Calculated properties

compound & space group & case & method & remark & result \\
\hline
hexagonal La$_{2}$O$_{3}$ & P$\bar{3}$m1 & N replacing O ($\mathrm{N_{O}}$), M$_{tot}$ = 2 μ_B at q = +3, M$_{tot}$ = 1 μ_B at q = +2 & DFT (r2SCAN) & one charge is never the lowest (negative U); such values missed their lab check & structural relaxation energy of the q = +3 state from the atomic positions of the q = +2 state 1.07 eV; S$_{HR}$ in charge state +3, from the geometry of charge state +2 40; effective phonon energy at charge +3, +3/+2 configuration coordinate 22 meV; structural relaxation energy of the q = +2 state from the atomic positions of the q = +3 state 1.18 eV; S$_{HR}$ in charge state +2, from the geometry of charge state +3 47; effective phonon energy at charge +2, +3/+2 configuration coordinate 20 meV \\
W & Pm$\bar{3}$n & Cr interstitial ($\mathrm{Cr_{i}}$) & PBEsol on r²SCAN geometries & not checked against measurements & E$_{sol}$(Cr) vs. bulk Cr 5.63 eV \\
LaF$_{3}$(0001) surface & - & ligand transfer F* + Al(CH3)2(OCH3) → OCH3* + AlF(CH3)2, which hands OCH3 to a top La atom (originally bonded to 9 F), 1.33 nm² surface cell & transition-state theory on HSE06-D3(BJ)//r²SCAN+rVV10 & r2SCAN+rVV10 missed its lab check on barriers; a higher saddle may lie on the way; a lower path may exist; other bonds change too; the products lie above the transition state & log10 of the rate constant (s⁻¹) from the adsorbed state at 150 °C -2.8; log10 of the rate constant (s⁻¹) from the adsorbed state at 250 °C 0.1; log10 of the rate constant (s⁻¹) from the adsorbed state at 350 °C 2.0 \\
pristine Ru(0001) & - & Si atom (in C3H9Si; bonded to 3 C, and to 3 Ru of the surface) of the adsorbed product of the step SiMe3(NMe2) → SiMe3* + NMe2*, adsorbate coverage of 0.99 per nm² & PBEsol ΔSCF on r²SCAN+rVV10 geometries & its lab check passed, but had no case like this; the product may have lower forms & BE(Si 2p3/2) relative to the Fermi edge with single-line experimental calibration 99.80 eV \\
α-cristobalite SiO$_{2}$(101) slab bearing 4.9 single silanols (≡Si-OH) per square nanometer of surface & - & band of the Mo-Cl stretch of Cl bonded to Mo (one mode per cell) at the reacting site before the step O-MoCl3(OH)* + H2O → O-MoCl2(OH)2* + HCl (earlier: MoCl5 binds at O-H and loses Cl as HCl, then H2O replaces the grafted group's Cl with OH, releasing HCl), cell area 1.6 nm² & DFT-PBEsol & such values missed their lab check in r2SCAN+rVV10; less sure, as it couples to atoms that were held & wave number (harmonic) 415 1/cm \\
single Mn atom adsorbed at the B step edge (triangular microfacet) of Hf(0001) & - & - & transition-state theory on RPBE with PBEsol's prefactor & the same calculation in r2SCAN+rVV10 missed its lab check on barriers; functionals disagree on its spin & single-path hop rate of a step-attached adatom along the step foot at 25 °C 1.4e+10 s⁻¹; single-path hop rate of a step-attached adatom along the step foot at 100 °C 4.1e+10 s⁻¹; single-path hop rate of a step-attached adatom along the step foot at 250 °C 1.4e+11 s⁻¹ \\
the reaction TiI4(g) + 3 Si2H6(g) → TiSi2(s) + SiI4(g) + 3 H2(g) + 3 SiH4(g) & - & - & optB88-vdW//rev-vdW-DF2 & this method missed its lab check, putting depositions too far uphill & ΔE$_{el}$ for the reaction -0.08 eV; reaction Gibbs energy at 200 °C with all gaseous species at partial pressures of 1 bar -1.44 eV; reaction Gibbs energy at 300 °C with all gaseous species at partial pressures of 1 bar -1.69 eV; reaction Gibbs energy at 400 °C with all gaseous species at partial pressures of 1 bar -1.93 eV \\
hydroxyl-covered monoclinic HfO$_{2}$(001) with a bridging OH density of 7.6 × 10¹⁴ cm⁻² & - & surface Hf atom (bonded to 5 O, and to F of the adsorbate; 1.2 Å below the adsorbate-free surface's top heavy atom) beside reacted MoF6 (split into F5MoO (with O from the slab, on Hf) and F (on Hf)), adsorbate coverage of 0.95 per nm² & r²SCAN ΔSCF on r²SCAN+rVV10 geometries & its lab check passed, but had no case like this; other products may be lower; less sure for a transition metal in a compound & XPS chemical shift of Hf 4f7/2 from the substrate component 0.63 eV; initial-state Hf 4f7/2 chemical shift referenced to the substrate signal 0.35 eV; Hf 4f7/2 final-state shift vs. the substrate line 0.28 eV \\
non-crystalline In–Ga–Zn oxide with [In]:[Ga]:[Zn] = 1:4:1 & - & O atom (bonded to 2 Ga and 1 Zn; to 2 Ga and 2 Zn without the defect; 2.75 Å from the defect) at an O vacancy holding two H (charge +2; as one H on metal and a hydroxyl; the missing O was bonded to 1 In, 1 Ga and 2 Zn; nearest metals Zn at 1.9 Å, Zn at 2.0 Å, Ga at 2.2 Å, In at 2.4 Å and Ga at 3.5 Å) & LAK on r²SCAN geometries & such values missed their lab check; a learned potential made the glass; the structure isn't a minimum in HSE06 & C_Q (e²qQ/h) of ¹⁷O 4.45 MHz \\
interstitial H near the interface of amorphous Al2O3 on amorphous SiO2 & - & 3.0 Å into the amorphous Al2O3 from interface 1, bonded to 1 O at charge +1, bonded to 2 Al at charge -1 & hybrid DFT (HSE06) & one site in one model; the H stays a proton, with its electrons on the stack's own atoms & total spin magnetisation in charge state 0 1 Bohr magnetons; closest-neighbor bond length of the H atom, to O, charge state 0 0.973 Å; IAO partial charge on H (charge state 0) 0.39 e; peak single-atom spin from Hirshfeld population analysis, on Al, in the 0 charge state 0.32 Bohr magnetons \\
lone Mg adatom on the H-terminated 4H-SiC(0001) surface, one H per top-layer Si & - & - & DFT-PBEsol & the same calculation in r2SCAN+rVV10 missed its lab check on barriers; a barrier under about 0.01 eV isn't resolved & hopping barrier along the easiest diffusion direction 0.007 eV \\
amorphous In-Ga-Zn oxide (In:Ga:Zn = 1:3:2) & - & Ga atom (bonded to 4 O; 3.09 Å from the defect) at an O vacancy with one H 2.1 Å away (charge -1; as H on metal; the missing O was bonded to 1 In, 1 Ga and 1 Zn; the metals nearest to the vacant site are Zn at 1.5 Å, Ga at 1.6 Å, In at 2.4 Å, Ga at 3.1 Å and Zn at 3.3 Å) & DFT (r2SCAN) & such values missed their lab check; a learned potential made the glass; the structure isn't a minimum in HSE06; metals trap two of the electrons, and in HSE06 such forms are almost never as stable as charge +1 & ⁷¹Ga quadrupole coupling constant (C_Q) 15.8 MHz; asymmetry η$_{Q}$ of the quadrupole coupling tensor 0.61 \\